Simulation summary

r²SCAN+rVV10 gives a single Nb adatom at an A step (with a square microfacet) of Ni(111) (remark: this method missed its lab check on metal adatoms; the adatom is metastable, as it's lower once it enters or rearranges the surface) an adsorption energy at the step's foot, from the free atom (negative if bound) of -6.405 eV. HSE06 hybrid DFT gives the nitrogen–nitrogen complex (N_O–N_O) in monoclinic hafnia (space group No. 14) (global-minimum configuration found for each charge state) (remark: the supercell may bias an open shell's anisotropy; not checked against measurements) a transition level above the valence band top at a hydrostatic volume change of -1.5% (+4/+3) of 1.283 eV, a transition level above the valence band top at a hydrostatic volume change of +1.5% (+4/+3) of 1.443 eV, a transition level above the valence band top at -2% biaxial strain in the (001) plane (+4/+3) of 1.263 eV, a transition level above the valence band top at +2% biaxial strain in the (001) plane (+4/+3) of 1.532 eV, a transition level above the valence band top at -1% strain under uniaxial stress along [100] (+4/+3) of 1.379 eV and a transition level above the valence band top at +1% strain under uniaxial stress along [100] (+4/+3) of 1.334 eV. r²SCAN molecular dynamics gives the recoil ejection of SiCl from the surface of α-cristobalite SiO2(101) with 4.9 single silanols per nm², then modified (added HCl: 0.6 per nm²) (kick along the outward normal to the group SiCl as a whole, which has 3 Si-O bonds to the surface and whose Si lies 3.51 Å below the highest atom, 1.63 nm² cell at 0 K) (remark: not checked against measurements; a weaker kick already tears the group apart; the threshold for a recoil of one of its atoms alone could be quite different) a threshold recoil energy of 40.4 eV and a ratio of the threshold recoil energy to the frozen-atom removal energy of 2.54. r²SCAN ΔSCF on r²SCAN+rVV10 geometries predicts that a surface Si atom (bonded to F and 2 Si, and to C of the adsorbate; 1.3 Å below the adsorbate-free surface's top heavy atom) beside reacted hexafluoroacetylacetone (enol) (inserted into a surface Si-Si bond) on Si(100)-(2×1):F with F–Si–Si–F dimers (surface coverage 0.85 nm⁻²) (remark: its lab check passed, but had no case like this; other products may be lower) has a core-level Si 2p3/2 binding energy (from the vacuum level of the adsorbate-free surface, calibrated to one measured line) of 107.10 eV, a core-level Si 2p3/2 binding-energy shift (relative to the substrate's own line) of 1.56 eV, an initial-state part of the Si 2p3/2 shift (relative to the substrate's own line) of 0.95 eV and a final-state (screening) part of the Si 2p3/2 shift (relative to the substrate's own line) of 0.61 eV. ωB97M-V//r²SCAN+rVV10 gives PH3 adsorbed on hydroxylated α-Al2O3(1-102), with 4.1 terminal OH and 4.1 bridging OH per nm² (coverage 0.82 per nm², intact) (remark: not checked against measurements) an adsorption energy (negative if bound) of -0.95 eV. r²SCAN-D4/SMD//B3LYP-D4 with no outer waters gives [Ag(C3H4N2)(OH)](aq) + C3H3N2⁻(aq) ⇌ [Ag(C3H3N2)2]⁻(aq) + H2O (ligand, in any protonation state: imidazole) (remark: the same calculation in ωB97M-V/SMD missed its lab check; the method's mean absolute error on like measurements is 10.1 log units) a log10 of the binding constant at 25 °C of 8.7. r2SCAN meta-GGA predicts that an In atom (bonded to 6 O at 2.07 to 2.43 Å) in amorphous In2O3 (defect-free, quenched sample 6) (remark: such values missed their lab check, which had only other elements; a learned potential made the glass) has a quadrupole coupling C_Q of ¹¹⁵In of -346 MHz and a field-gradient asymmetry η of 0.40. r2SCAN meta-GGA predicts that zirconium-site barium (Ba_Zr) in monoclinic zirconium dioxide (net magnetization 2 μB (q = +2), 1 μB (q = +1)) (remark: the same atoms are lower as another defect; one charge would lose its carrier to a band; the host also self-traps holes; from an extrapolated curve; such barriers missed their lab check, and real ones can be far lower) has a classical capture barrier from the configuration-coordinate curves (hole capture at charge +1) of 0.25 eV and a Marcus capture barrier (hole capture at charge +1) of 0.26 eV. r²SCAN on HSE06 geometries predicts that titanium-site cobalt (Co_Ti) in anatase titania (space group No. 141) (charge +2, spin 3/2, about C1 symmetry, nucleus: O with 1 Co at 1.83 Å and 2 Ti at 2.16 to 2.32 Å, 1.83 Å from the atom with the most spin) (remark: a lower, rearranged state exists) has a quadrupole coupling eQVzz/h of ¹⁷O of -9.76 MHz and a net spin on the atom (in its Voronoi cell) of 0.736 electrons. PBEsol ΔSCF on r²SCAN+rVV10 geometries gives a surface Cu atom (bonded to 9 Cu, and to Ge of the adsorbate; level with the adsorbate-free surface's top heavy atom) beside intact adsorbed Ge(OMe)4 on bare Cu(111) (coverage 1.14 per nm²) (remark: its lab check passed, but had no case like this; at best metastable, as a reacted form is lower) a core-level Cu 2p3/2 binding energy (from the Fermi level, calibrated to one measured line) of 932.90 eV and a core-level Cu 2p3/2 binding-energy shift (relative to the substrate's own line) of 0.09 eV. transition-state theory on PBEsol with r²SCAN+rVV10's prefactor predicts that an adsorbed W monomer on compressively strained Mo(110) (3%, biaxial) (remark: not checked against measurements) has a rate per path of hopping in the easiest direction (25 °C) of 2.6 s⁻¹, a rate per path of hopping in the easiest direction (100 °C) of 620 s⁻¹, a rate per path of hopping in the easiest direction (250 °C) of 310000 s⁻¹ and a rate per path of hopping in the easiest direction (400 °C) of 9.9e+06 s⁻¹. DFT (PBEsol) gives the band of the symmetric N-H stretch of hydrogen-bonded NH2 bonded to Hf and Si (one mode per cell) at the reacting site before the step N-H* + N-HfCl3* → (N)2HfCl2* + HCl (earlier: HfCl4 binds at N-H and loses Cl as HCl) on β-Si3N4(0001) with surface densities of 6.0 nm⁻² for NH2 and 6.0 nm⁻² for NH (simulation cell of 1.5 nm²) (remark: such values missed their lab check in r2SCAN+rVV10) a harmonic wavenumber of 3244 cm-1. LAK on r²SCAN geometries predicts that an O atom (bonded to 4 In; 3.49 Å from the defect) at an O vacancy (charge 0; the missing O was bonded to 3 In and 1 Zn; nearest metals In at 1.6 Å, Zn at 1.8 Å, In at 2.0 Å, In at 2.9 Å and In at 3.7 Å) in amorphous In-Zn-O with In:Zn = 2:1 (remark: such values missed their lab check; a learned potential made the glass; includes a lasting rearrangement of the glass) has a quadrupole coupling C_Q of ¹⁷O of -3.41 MHz. r2SCAN meta-GGA predicts that (111) cleavage through a layer of substitutional Ru on Rh sites in rhodium metal (space group No. 225) (Γ_Ru = 4.0 nm⁻² (1 per 4 primitive 2D cells), cell charge q = 0, cleaved between atomic planes spaced by 2.19 Å) (remark: not checked against measurements; may be of another magnetic state; r2SCAN probably overstates the clean faces' magnetism) has a change in the rigid work of separation per Ru atom (from the pure crystal's) of 0.31 eV, a peak traction (in rigid separation) of 36.0 GPa and a relative change in the peak traction (from the pure crystal's) of 4.3 %. r²SCAN+rVV10 gives polar orthorhombic (Pca21) Hf0.5Zr0.5O2 with Sr on 3.12% of the cation sites and compensating vacancies on 1.56% of the O sites ((111) thin film, in-plane biaxial strain -1%, one Zr16Hf15SrO63 quasirandom supercell, homogeneous ferroelectric switching along the Pbcm path in which O²⁻ penetrates the cation planes) (remark: not checked against measurements) a switching barrier of 141.2 meV per formula unit, an energy of the reversed state relative to the start, with the dopants left in place of 0.2 meV per formula unit, a spontaneous polarization (half the charge switched along c) of 64.1 μC/cm² and a spontaneous polarization (normal to the film) of 37.7 μC/cm². ωB97M-V//ωB97X-D3(BJ) predicts that the gas-phase dissociative electron attachment e⁻ + S(NEt2)2 → S(NEt2) + NEt2⁻ (remark: not checked against measurements) has a thermochemical threshold energy at 0 K of 1.33 eV.